Crystal & Symmetry & Method & Remark & E$_f$ [eV per atom] \\
\hline
orthorhombic Al$_4$NiTi & F222 & MS1 & doubtful: it includes the strain energy of another functional's geometry & -0.26 \\